DFT results

1. TiCrAgS₄ (P2, No. 3), In on the Ti site (site 2 of 2), on 1 of 4 sublattice sites: r²SCAN (remark: doubtful: the moment doesn't fit the electron count, so bands are partly filled on this k-mesh) net spin moment of the cell 11.3 μB, largest spin moment on one atom 2.833 μB
2. CuAuTiHf (P4mm, No. 99): HSE06 density of states within about 0.2 eV of the Fermi level 0.429 states/eV per atom, mean Fermi velocity 5.133 10⁵ m/s
3. NiCo₄PdCu₂ (P4/mmm, No. 123): MACE-MPA-0 (machine-learned potential) volume 12 Å³/atom
4. scheelite-type ScVO4 (I41/a), (001) surface, 7.9 Å film: LDA (remark: doubtful: it includes the strain energy of another functional's geometry) surface energy 0.9 J/m2